First-principles data

Formula	Symmetry	Case	Method	Remark	Isotropic hyperfine constant a(²⁹Si) [MHz]	Anisotropic part b of the silicon-29 hyperfine interaction (where A∥ = a + 2b) [MHz]
4H-silicon carbide	-	gold-for-silicon substitution, 4H polytype, charge -2, spin 1/2, on the hexagonal site of Si, about Cs symmetry, nucleus: Si with 4 C at 1.84 to 1.90 Å, 3.07 Å from the atom with the most spin, mean of 2 alike	HSE06	rough, as it's sensitive to the k-mesh; the isotropic part lacks core polarization	18.6	-0.61
diamond cubic silicon	Fd3̄m	bismuth substitutional, charge 0, spin 1/2, about Td symmetry, nucleus: Si with 4 Si at 2.36 Å, 4.48 Å from the atom with the most spin, mean of 6 alike	DD-PBE0 on HSE06 geometries	the cell is far too small for this state; the isotropic part lacks core polarization	-24.6	0.09